single Mo atom adsorbed on Cu(110) at a biaxial strain of −3% by transition-state theory on PBEsol with r2SCAN+rVV10's prefactor (remark: not checked against measurements; the adatom is metastable, as it's lower once it enters or rearranges the surface; the adatom is partly embedded, or the surface buckles under it; the prefactor is assumed, and may be tenfold off; only a scale, as the barrier is under 3 kT) => adatom-surface atom exchange rate per path at 25 °C 1.7e+12 s⁻¹, adatom-surface atom exchange rate per path at 100 °C 2.3e+12 s⁻¹, adatom-surface atom exchange rate per path at 250 °C 3.3e+12 s⁻¹, adatom-surface atom exchange rate per path at 400 °C 4e+12 s⁻¹